Calculated properties

rev-vdW-DF2 predicts that the reaction BF2* → BF* + F* on Mo(111) (remark: this method missed its lab check) has a forward activation barrier from the adsorbed reactant of 0.43 eV.

rev-vdW-DF2 gives the sublimation 1/2 Rh2(C11H19N2)4(s) → RhC22H38N4(g) (C11H19N2 has SMILES CC(C)(C)c1cc(C(C)(C)C)[n-]n1) (crystalline molecular solid, C2/c symmetry, primitive-cell Z = 2) (remark: this method missed its lab check on differences between like compounds; this functional's sublimation energies depend on the pseudopotentials) a ΔE_sub (static, no vibrations) of 323.5 kJ/mol and a molar enthalpy of sublimation at T = 298 K of 318.0 kJ/mol.

r2SCAN meta-GGA predicts that a Zn atom (bonded to 4 O; 3.96 Å from the defect) at interstitial H (charge +1; as a hydroxyl; nearest metals Zn at 2.3 Å, Ga at 2.4 Å, Zn at 2.9 Å, Zn at 3.0 Å and In at 3.0 Å) in non-crystalline In–Ga–Zn oxide with [In]:[Ga]:[Zn] = 2:1:1 (remark: such values missed their lab check; a learned potential made the glass; the structure isn't a minimum in HSE06) has a ⁶⁷Zn NQCC (C_Q) of 17.1 MHz and a quadrupolar asymmetry of 0.60.

RPBE+D4 predicts that Si at the coincidence interface of Ir(111) with two sheets of graphene (one solute atom per 0.83 nm², matched at 13:16 surface cells, rotated by 13.9°, graphene strained by -0.5% and -0.5%) (remark: the same calculation in r2SCAN missed its lab check; an idealized interface, with no sites tried inside the graphene) has a change in ideal cleavage energy per impurity atom with the impurity staying on graphene (Rice–Wang, negative if weakening) of 5.53 eV.